Calculated properties

crystal, symmetry, system, functional, density of electronic states g(E) within roughly 0.2 eV on either side of the Fermi level [states/eV per atom]
Nb3CuN, "Pm-3m, No. 221", lattice fixed to that of Nb3AuN, rMS-RPBEl, 0.883